Computed values

Q: What does GGA-PBE give for RhPtCu6 (P-6m2) (biaxial ε∥ = +1%, (10-10) plane)?
A: The density of states within about 0.2 eV of the Fermi energy is 0.576 states/eV per atom, the strain-induced change in total energy is 1.264 meV/atom and the average in-plane stress (σxx + σyy)/2 (tensile > 0) is 1.654 GPa.

Task: estimate the GGA-PBEsol result for TaW3Si3Ge (Pmm2) (biaxial ε∥ = -0.8%, (100) plane).
Answer: V/N 14.9 Å^3/atom

Q: What does SevenNet-l3i5 (machine-learned potential) give for SnSi2Ge3 (Imm2) ([010] axis strained uniaxially by -1%)?
A: The strain-induced change in total energy is 0.609 meV/atom and the uniaxial stress (+ tensile, − compressive) is -0.810 GPa.

Q: What does GGA-PBE give for SrAl2Si2 (P-3m1) (biaxial ε∥ = +3%, (0001) plane)?
A: The calculated bandgap is 0.00 eV.

Task: estimate the GGA-PBEsol result for TaTi2C3 (P-6m2).
Answer: formation energy from the elements -0.60 eV atom⁻¹

Q: What does r²SCAN give for Pb3Co2Si4O14 (C2)?
A: The net magnetic moment μ is 0.35 μB/atom.

Task: estimate the GGA-PBEsol result for ordered Hf0.75Zr0.25O2 (Amm2) (remark: doubtful).
Answer: hole effective mass (harmonic mean over directions) 1.216 m_0

Q: What does r²SCAN give for PdNi (P-3m1)?
A: The density of states within about 0.2 eV of the Fermi energy is 1.624 states/eV per atom, the average vF is 2.319 10⁵ m/s, the spin polarisation near the Fermi level is -79.67 % and the largest single-site spin moment (m_max) is 0.894 μB.

Experimentally, Cr3Si (Pm-3n) has a formation enthalpy of -30 kcal/mol (298 K).
Task: estimate the PET-OMat-S (machine-learned potential) result for Cr3Si (Pm-3n).
Answer: formation energy from the elements -0.34 eV atom⁻¹

Task: estimate the revPBE result for Pb4ZnS2Te3 (Cm).
Answer: calculated direct gap Eg,dir 1.322 eV

Q: What does SCAN give for ordered W0.75Mo0.25Ge0.5Si1.5 (C2/m) (remark: doubtful: it includes the strain energy of another functional's geometry)?
A: The formation energy from the elements is -0.23 eV atom⁻¹.

Q: What does HSE06@PBE give for strontium nitride hydride (R-3m) (using the Sr2NF cell parameters)?
A: The calculated bandgap is 2.89 eV.

Task: estimate the r²SCAN result for AuIn2Sn2Sb (R3m).
Answer: V/N 27.7 Å^3/atom

Task: estimate the PET-MAD-S 1.6 (machine-learned potential) result for Ge3SSe2 (P-3m1).
Answer: incompressibility 57 GPa

Task: estimate the r²SCAN result for cubic perovskite calcium hafnate.
Answer: V/N 13.5 Å^3/atom

Q: What does PBE+U give for V7HgO12 (C2/m)?
A: The V/N is 10.9 Å^3/atom.

Q: What does PET-OMat-S (machine-learned potential) give for an isolated sheet of Sn3Se4S2 (-1% in-plane uniaxial strain perpendicular to the shortest lattice vector)?
A: The strain-induced change in total energy is 0.677 meV/atom and the σ2D (uniaxial, tensile positive) is -0.549 N/m.

Q: What does LDA give for WC-type ZrS (P-6m2)?
A: The elastic modulus C44 is 150.4 GPa, the Poisson's ratio (Voigt–Reuss–Hill average) is 0.247, the polycrystalline longitudinal sound velocity is 7.000 km s⁻¹, the aggregate shear-wave velocity VS is 4.055 km s⁻¹ and the elastic Debye temperature θD is 520.8 K.

Q: What does LDA give for SnMg (Fm-3m)?
A: The calculated bandgap is 0.00 eV.

Q: What does GGA-PBE give for delta-niobium dihydride (remark: without LO-TO splitting)?
A: The top zone-centre optical mode is 1263 1/cm.

Task: estimate the GGA-PBEsol result for rock-salt YSe (Fm-3m) (-3% biaxial strain in the (001) plane, other dimensions held) (remark: without LO-TO splitting).
Answer: top zone-centre optical mode 254 1/cm

Q: What does SevenNet-0 (machine-learned potential) give for CrFeRh2 (I4/mmm)?
A: The formation energy from the elements is -0.08 eV atom⁻¹.

Q: What does PBE+D3(BJ) give for ordered In0.5Ga0.5S (P6_3mc)?
A: The calculated bandgap is 1.00 eV.

Task: estimate the GGA-PBE result for lutetium tantalate (P-4m2) (under 10 GPa pressure).
Answer: calculated direct gap Eg,dir 2.693 eV